DFT results

r²SCAN run on Al11Cu9Ni4 in Cmmm, #65 finished: imaginary part of the dielectric constant due to interband transitions at 0.5 eV = 83, imaginary part of the dielectric constant due to interband transitions at 0.75 eV = 47, imaginary part of the dielectric constant due to interband transitions at 1 eV = 34, imaginary part of the dielectric constant due to interband transitions at 1.25 eV = 28, imaginary part of the dielectric constant due to interband transitions at 1.5 eV = 29, imaginary part of the dielectric constant due to interband transitions at 2 eV = 33